First-principles data

Calculations on the gas-phase protolysis Rh(CH2CHCHCH2)Cp + N2H4 → Rh(CH2CHCHCH2)(NH2NH) + CpH with ωB97X-D3(BJ) yield a 298 K reaction entropy at 1 bar of 13.9 J/(mol K) and a ΔZPVE from reactants to products of -3.8 kJ mol⁻¹.